DFT results

Cs₄Re₂O₉ (P4/n, no. 85) by r2SCAN0 => formation enthalpy -1.9 eV atom⁻¹
BiAsO₄ (bismuth arsenate) (C2/c, no. 15) by r2SCAN+rVV10 => formation enthalpy -1.4 eV atom⁻¹ [lab value: BiAsO4 (phase not stated): formation enthalpy -795.21 kJ/mol (298.15 K)]
Y₇Ac₈ScO₂₄ (P1̄, no. 2) by r2SCAN => formation enthalpy -3.8 eV atom⁻¹
Cu₂₁OTe₁₆ (Pm, no. 6) by r2SCAN => formation enthalpy -0.1 eV atom⁻¹
Co₃RuB₅ (P1̄, no. 2) by r2SCAN => formation enthalpy -0.1 eV atom⁻¹
Li₁₀Au₃Zn₄GaAl₂As₁₀ (C222, no. 21) by HSE06 => formation enthalpy -0.6 eV atom⁻¹
Li4Ag2Te3 (P-3m1) by r2SCAN+D4 => formation enthalpy -0.8 eV atom⁻¹
CsBiUO6 (Imma) by HSE06 => formation enthalpy -2.1 eV atom⁻¹
ilmenite-type lithium metaarsenate (R3̄, no. 148) by HSE06 => formation enthalpy -1.6 eV atom⁻¹
Pd₄Cu₃H₃ (R3, no. 146) by r2SCAN+rVV10 => formation enthalpy 0.0 eV atom⁻¹
PdGe₂O₆ (Pnnm, no. 58) by HSE06 => formation enthalpy -1.2 eV atom⁻¹
Nb₃ON₃ (I4̄3m, no. 217) by r2SCAN => formation enthalpy -1.5 eV atom⁻¹